When CsFeScSe3 (space group Cmcm, no. 63) is calculated with r2SCAN+rVV10, the V/N is 27 Å³/atom. We ran r2SCAN meta-GGA on 4H-barium rhodate (space group P63/mmc, no. 194) (remark: metallic, and in good metals electrons carry most of the heat) and found that its ratio of bulk to shear moduli (K/G) is 2.30, its longitudinal elastic wave velocity (vl) is 5.28 km s⁻¹, its transverse speed of sound is 2.77 km s⁻¹, its Debye-averaged speed of sound is 3.10 km s⁻¹, its TD is 385 K and its minimal lattice thermal conductivity (k_min) is 1.0 W/m-K. We ran r2SCAN meta-GGA on Li2PaCl6 (space group P42/mnm, no. 136) and found that its protactinium 6d occupation number per atom is 2.1, its protactinium 5f occupation number per atom is 1.8, its mean energy of the filled protactinium 5f states measured from the valence band edge is -1.54 eV, its chlorine 3p occupation number per atom is 5.4 and its mean energy of the filled chlorine 3p states measured from the valence band edge is -4.02 eV. When PbEuZr2O6 (space group Imm2) is calculated with r2SCAN meta-GGA, the c-axis hole mass mh,c is 21 m₀. We ran r2SCAN+U on Rb2UCl5 (space group Pnma, no. 62) and found that its spontaneous magnetization is 0.14 T. When Ce2TaIr4Si3 (space group P-4m2, no. 115) is calculated with r2SCAN meta-GGA, the DOS(EF) is 0.85 per eV per atom. When Sc9In3O2 (space group P-3m1, no. 164) is calculated with r2SCAN meta-GGA, the oxygen 2p occupation number per atom is 5.0 and the O 2p-band center vs. EF (occupied states) is -6.86 eV. When K2PdTe2 (space group Immm, no. 71) is calculated with r2SCAN+rVV10, the ratio of bulk to shear moduli (K/G) is 2.36, the longitudinal elastic wave velocity (vl) is 3.04 km s⁻¹, the transverse speed of sound is 1.58 km s⁻¹, the Debye-averaged speed of sound is 1.77 km s⁻¹, the TD is 166 K and the minimal lattice thermal conductivity (k_min) is 0.34 W/m-K. When C10H8CdClN3S (space group P-1, no. 2) is calculated with HSE06 hybrid DFT, the calculated band gap Eg is 3.5 eV. We ran r2SCAN meta-GGA on Yb4MgPd (space group F-43m, no. 216) and found that its mean Bader charge on ytterbium atoms is 0.80 e, its mean Bader charge on magnesium atoms is -0.94 e and its mean Bader charge on palladium atoms is -2.24 e. We ran HSE06 hybrid DFT on Na2PuSe3 (space group C2/m, no. 12) and found that its calculated band gap Eg is 1.3 eV. When Fr3KF4 (space group Cmmm) is calculated with r2SCAN meta-GGA, the density-of-states mass of conduction electrons is 0.37 m₀, the effective conduction band density of states (300 K) is 5.6e+18 cm⁻³, the splitting between the lowest and second-lowest conduction bands is 0.83 eV, the hole mass is 2.1 m₀, the DOS effective mass m*_DOS (holes) is 4.4 m₀ and the valence-band effective DOS at 300 K is 2.3e+20 cm⁻³. We ran r2SCAN meta-GGA on CaZr2Pt2 (space group I4/mmm) and found that its plasma frequency is 3.37 eV, its square root of the mean-square Fermi velocity is 4.76 ×10⁵ m/s, its ρ0λ product is 21.7 ×10⁻¹⁶ Ω m², its ħω_p,min is 3.02 eV, its ħω_p (max) is 3.99 eV and its electrical resistivity times electron mean free path (ρ·λ) for transport along the best axis is 15.1 ×10⁻¹⁶ Ω m². When Mg3Ag2Ga4Al2 (space group P-3m1, no. 164) is calculated with r2SCAN meta-GGA, the silver electric field gradient (Vzz) is 1.15 ×10²¹ V/m², the EFG asymmetry (Ag) is 0.00, the aluminum electric field gradient (Vzz) is 0.08 ×10²¹ V/m², the EFG asymmetry (Al) is 0.00, the Al NQCC (absolute value) is 0.288 MHz and the highest ν_NQR(Al) is 0.086 MHz. We ran r2SCAN meta-GGA on LaSn4 (space group Imma, no. 74) and found that its real part of the dielectric constant at a wavelength of 633 nm is -17 and its imaginary part of the dielectric function at 633 nm is 23. We ran r2SCAN with spin–orbit coupling on Ba3GeAs4 (space group Pnma, no. 62) and found that its spin splitting of the valence band is 0.00 meV, its α (VB spin splitting) is 0.00 eV Å, its spin splitting of the conduction band is 0.00 meV and its spin-splitting strength α in the conduction band is 0.00 eV Å. We ran r2SCAN meta-GGA on NbNiB3 (space group Cmcm, no. 63) and found that its net spin moment is 0.0 μB per atom. When Ca5Pd2 (space group C2/c, no. 15) is calculated with r2SCAN meta-GGA, the mean Bader charge on calcium atoms is 1.16 e and the mean Bader charge on palladium atoms is -2.90 e. We ran r2SCAN with spin–orbit coupling on Ba3In2Sb4 (space group Pnnm, no. 58) and found that its spin splitting of the valence band is 0.00 meV, its α (VB spin splitting) is 0.00 eV Å, its spin splitting of the conduction band is 0.00 meV and its spin-splitting strength α in the conduction band is 0.00 eV Å. We ran r2SCAN+rVV10 on Ba2Cu2Te2S (space group C2/m) and found that its minimum Cu–S interatomic distance is 2.38 Å, its minimum Cu–Te interatomic distance is 2.67 Å and its minimum Ba–S interatomic distance is 3.04 Å. We ran r2SCAN+rVV10 on Zr2BiTe (space group P21/c, no. 14) and found that its mean Bader basin volume V_Bader of Zr is 17.4 Å³, its mean Bader basin volume V_Bader of Bi is 34.1 Å³ and its mean Bader basin volume V_Bader of Te is 32.4 Å³. We ran r2SCAN meta-GGA on NiGeP3 (space group Cc) and found that its single-crystal elastic constant C11 is 233 GPa, its single-crystal elastic constant C12 is 63.7 GPa, its single-crystal elastic constant C13 is 70.7 GPa, its single-crystal elastic constant C22 is 193 GPa, its single-crystal elastic constant C23 is 60.7 GPa and its single-crystal elastic constant C33 is 195 GPa. We ran r2SCAN meta-GGA on AcTl3 (space group Pm-3m, no. 221) and found that its mean Bader basin volume V_Bader of Ac is 27.7 Å³ and its mean Bader basin volume V_Bader of Tl is 32.1 Å³. We ran r2SCAN+rVV10 on C9H7CrNO3 (space group P-1, no. 2) and found that its distance to the convex hull is 322 meV atom⁻¹, its E_coh per atom is 5.19 eV atom⁻¹ and its ρ is 1.78 g/cc.